Calculated properties

Calculations on a Pt-for-Al substitution in InAl₃P₄ (space group P-43m) (ordered alloy) with DD-RSH-CAM yield a highest stable charge state of 1 e and a lowest charge state that is stable of -2 e.
With DD-RSH-CAM, we obtain for Ir on Mg's site in rutile MgF2 (space group P42/mnm) (remark: the carriers may be the host's own; a charge may not be stable; a further charge may be stable) a highest stable charge state of 3 e.
With DD-RSH-CAM, we obtain for a Li interstitial defect in wurtzite CdSe (space group P6₃mc) (remark: a lower state may be missing; this method missed its lab check) a highest stable charge state of 1 e and a lowest charge state that is stable of 0.00 e.
With r2SCAN with HSE06 band edges, we obtain for a Mn interstitial defect in GaAl₇N₈ (space group Cm) (ordered alloy) (remark: a lower state may be missing) a highest stable charge state of 4 e.
Calculations on Sr on Ga's site in α-Ga2O3 (space group R-3c) with HSE (remark: the carriers may be the host's own; a charge may not be stable; a further charge may be stable; not checked against measurements) yield a highest stable charge state of 3 e.
Calculations on a N interstitial defect in rock-salt PbSe with HSE (remark: a lower state may be missing; a further charge may be stable; this method missed its lab check) yield a highest stable charge state of 0.00 e and a lowest charge state that is stable of -1 e.
Calculations on a vanadium-for-Sc substitution in ScAl₇N₈ (space group Cm) (ordered alloy) with DD-RSH-CAM (remark: this method missed its lab check) yield a highest stable charge state of 2 e and a lowest charge state that is stable of -1 e.
Calculations on Pt on Dy's site in Dy2O3 (space group Ia-3) (on the 24d site with 6 O neighbours at a mean 2.28 Å) with r2SCAN with HSE06 band edges (remark: the carriers may be the host's own; a charge may not be stable) yield a highest stable charge state of 3 e.
With HSE, we obtain for an I-for-P substitution in zinc-blende AlP (remark: a further charge may be stable) a highest stable charge state of 2 e and a lowest charge state that is stable of 0.00 e.
Calculations on a Rh-for-Mg substitution in MgZnSe₂ (space group P-4m2) (ordered alloy) with r2SCAN+rVV10 with HSE06 band edges (remark: a charge may not be stable) yield a highest stable charge state of 2 e.
Calculations on a Li-for-Pb substitution in macedonite (PbTiO₃) with HSE (remark: not checked against measurements) yield a highest stable charge state of 0.00 e and a lowest charge state that is stable of -1 e.
With HSE, we obtain for a Mg interstitial defect in BiSbTe₃ (space group P2/m) (ordered alloy) (remark: a further charge may be stable; a lower state may be missing; this method missed its lab check) a highest stable charge state of 2 e and a lowest charge state that is stable of 0.00 e.
Calculations on Al on Zn's site in zinc-blende ZnS (space group F-43m) with r2SCAN with HSE06 band edges (remark: this method missed its lab check) yield a highest stable charge state of 1 e and a lowest charge state that is stable of 0.00 e.
With r2SCAN with HSE06 band edges, we obtain for a Ni-for-B substitution in Al₇BN₈ (space group Cm) (ordered alloy) (remark: a further charge may be stable; this method missed its lab check) a highest stable charge state of 1 e and a lowest charge state that is stable of -2 e.
With DD-RSH-CAM, we obtain for K on Al's site in GaAlSb2 (space group P-4m2) (an ordered alloy) (remark: a further charge may be stable) a highest stable charge state of 0.00 e and a lowest charge state that is stable of -2 e.
Calculations on a Ba-for-Al substitution in Al₂SbAs (space group P-4m2) (ordered alloy) with HSE (remark: a charge may not be stable; not checked against measurements) yield a highest stable charge state of 1 e.
With HSE, we obtain for As on Ge's site in Ge4SeS3 (space group P-1) (an ordered alloy, on the 2i site with 2 S + 1 Se neighbours at a mean 2.47 Å) (remark: this method missed its lab check) a highest stable charge state of 1 e and a lowest charge state that is stable of -1 e.
Calculations on a Cr interstitial defect in HfZrO₄ (space group P-1) (ordered alloy) with r2SCAN with HSE06 band edges (remark: a lower state may be missing; the carriers may be the host's own; a charge may not be stable; a further charge may be stable) yield a highest stable charge state of 5 e.
With r2SCAN+rVV10 with HSE06 band edges, we obtain for a K-for-As substitution in α-As₂Te₃ (4i lattice site, nearest-neighbour shell of 3 Te atoms, mean separation 2.67 Å) (remark: a lower state may be missing; a further charge may be stable; this method missed its lab check) a highest stable charge state of 0.00 e and a lowest charge state that is stable of -2 e.
Calculations on interstitial Ar in InAl3As4 (space group P-43m) (an ordered alloy) with DD-RSH-CAM (remark: the carriers may be the host's own; a lower state may be missing; this method missed its lab check) yield a highest stable charge state of 2 e and a lowest charge state that is stable of 0.00 e.
Calculations on an isolated Al adatom on a free-standing β-As monolayer with dielectric-dependent range-separated hybrid r2SCAN yield a most positive stable charge state of 1 e and a stable charge state, min. of -1 e.
With HSE, we obtain for a Nb-for-B substitution in zinc-blende BAs (remark: a charge may not be stable) a highest stable charge state of 2 e and a lowest charge state that is stable of -2 e.
With r2SCAN with HSE06 band edges, we obtain for Co on Ti's site in cubic SrTiO3 (space group Pm-3m) (remark: this method missed its lab check) a highest stable charge state of 3 e.
Calculations on an Ag interstitial defect in BN (space group F-43m) with r2SCAN with HSE06 band edges (remark: a lower state may be missing; a charge may not be stable; a further charge may be stable) yield a highest stable charge state of 3 e.
Calculations on Sc on Zn's site in MgZn7Se8 (space group F-43m) (an ordered alloy, on the 4b site with 4 Se neighbours at a mean 2.47 Å) with DD-RSH-CAM (remark: a further charge may be stable; this method missed its lab check) yield a highest stable charge state of 1 e and a lowest charge state that is stable of 0.00 e.
With r2SCAN+rVV10 with HSE06 band edges, we obtain for Ru on Al's site in Al4Sb3As (space group P-43m) (an ordered alloy) a highest stable charge state of 1 e and a lowest charge state that is stable of -1 e.
Calculations on a Sn-for-Te substitution in tellurobismuthite (Bi₂Te₃) (occupying the 6c position, with site-to-neighbor distances to 3 Bi and 2 Te averaging 3.36 Å) with r2SCAN+rVV10 with HSE06 band edges (remark: a further charge may be stable; this method missed its lab check) yield a highest stable charge state of 0.00 e.
With HSE, we obtain for Mo on Al's site in Al8SbAs7 (space group F-43m) (an ordered alloy, on the 16e site with 3 As + 1 Sb neighbours at a mean 2.49 Å) a highest stable charge state of 1 e.
With r2SCAN with HSE06 band edges, we obtain for an Ar interstitial defect in B-Nb₂O₅ (space group C2/c) (remark: a lower state may be missing; the carriers may be the host's own) a highest stable charge state of 4 e and a lowest charge state that is stable of 0.00 e.
With r2SCAN with HSE06 band edges, we obtain for a Nb-for-Pb substitution in orthorhombic PbZrO₃ (at the 4h position with 8 O nearest neighbours, average bond length 2.73 Å) (remark: a further charge may be stable) a highest stable charge state of 3 e and a lowest charge state that is stable of -5 e.
With HSE, we obtain for Br on P's site in In4AsP3 (space group P-43m) (an ordered alloy) a highest stable charge state of 2 e and a lowest charge state that is stable of 0.00 e.
With HSE, we obtain for a Mo-for-Mg substitution in Mg₃CdTe₄ (space group P-43m) (ordered alloy) a highest stable charge state of 2 e and a lowest charge state that is stable of -1 e.